Calculated properties

r²SCAN gives rhombohedral BaO8P2Pd (space group R-3) (300 K) a lattice thermal conductivity along the a axis of 5.5 W/m-K, a κ_ph ∥ b of 5.5 W/m-K and a c-axis phonon thermal conductivity k_ph of 2.8 W/m-K.
HSE06+SOC predicts that holes in orthorhombic C8H4N4O2Pb (space group C2221) (remark: The holes are so heavy that they may hop rather than move in bands, which the calculation assumes) has a thermopower at 300 K for a doping level of 1e+18 cm⁻³ of 715 μV K⁻¹, a thermopower at 300 K for a doping level of 1e+19 cm⁻³ of 516 μV K⁻¹, a thermopower at 300 K for a doping level of 1e+20 cm⁻³ of 318 μV K⁻¹ and a thermopower at 300 K for a doping level of 1e+21 cm⁻³ of 120 μV K⁻¹.